DFT results

Task: estimate the r2SCAN result for the (001) facet of Ba$_{4}$AgZn$_{3}$ (Pmm2, no. 25) (top layer Ba, then Ag).
Answer: work function 2.1 eV

Task: estimate the HSE06 result for an oxygen vacancy (V$_\text{O}$) in tetragonal BaMoO$_{4}$.
Answer: transition level above valence band (+2/0) 3.59 eV, transition level below conduction band (+2/0) 2.00 eV, transition level above valence band (0/-1) 5.48 eV and transition level below conduction band (0/-1) 0.11 eV

Task: estimate the r2SCAN result for the (111) antiperovskite Mn3AgN surface (Pm-3m) (terminated by Mn3Ag over N).
Answer: work function 4.4 eV

Q: What does r2SCAN give for a randomly substituted solid solution of ZnGa$_{1.25}$Al$_{0.75}$O$_{4}$ (Fd$\bar{3}$m, no. 227)?
A: The mean nearest neighbour distances (Al–O) is 1.92 Å and the mean nearest neighbour distances (Ga–O) is 1.98 Å.